First-principles data

DFT (PBE) gives orthorhombic FeCoMnNi (Pmmm, No. 47) a net magnetization of 1.0 μ_B/atom. In the lab, FeCoMnNi (fcc, Fm-3m) shows a saturation moment per atom of 0.19 μB (as-cast, not at 0 K).

PBE+U gives orthorhombic Hf2VNbO8 (Pmm2, No. 25) a net magnetization of 0.2 μ_B/atom.

DFT (PBE) gives tetragonal Na5NiSO2 (P4/mmm, No. 123) a net magnetization of 0.1 μ_B/atom.

rVV10 gives PtCoNi2B2 (Fmm2) (on the lattice of FeCoNi2B2) a net magnetization of 0.1 μ_B/atom.